Simulation summary

| formula | space group | case | method | remark | surface energy [J/m^2] |
|---|---|---|---|---|---|
| MnGa2 | P4/mmm | (210) surface | DFT (r2SCAN) | perhaps lowered by a distortion | 1.1 |
| Bi₈In₄Nb₃O₂₈Re | P1, no. 1 | (111) facet | DFT (r2SCAN) | - | 0.8 |
| Mg3MnTe4 | P-4m2 | (113) surface | r2SCAN+rVV10 | - | 0.5 |
| Ge₂Sc₅ | C2/c, no. 15 | (311̄) facet | DFT (r2SCAN) | - | 1.4 |